DFT results

Formula; System; Method; Remark; Result
an O vacancy with added H and OH near the interface of amorphous SiO2 on amorphous InGaZnO4 (model 2); 1.7 Å into the amorphous SiO2 from interface 1; r²SCAN; "one site in one model; this method missed its lab check"; "Si-H bond length (charge state 0) 1.456 Å; harmonic Si-H stretch wavenumber (charge state 0) 2372 cm-1; anharmonic Si-H stretch wavenumber (charge state 0) 2310 cm-1; harmonic Si-D stretch wavenumber (charge state 0) 1707 cm-1; anharmonic Si-D stretch wavenumber (charge state 0) 1674 cm-1"
a regular Si-Si bond with added 2 H near the interface of Si4O5N2 on Si(001); 1.0 Å into the Si from interface 1; r²SCAN; "one site in one model; this method missed its lab check"; "Si-H bond length (charge state 0) 1.495 Å; harmonic Si-H stretch wavenumber (charge state 0) 2166 cm-1; anharmonic Si-H stretch wavenumber (charge state 0) 2099 cm-1; harmonic Si-D stretch wavenumber (charge state 0) 1558 cm-1; anharmonic Si-D stretch wavenumber (charge state 0) 1524 cm-1"
gaseous SiH2=NH⁺; doublet, cation of: silanimine; ωB97X-D3(BJ); -; "Si-H bond length 1.466 Å; Si-N distance 1.615 Å; N-H bond length 1.012 Å"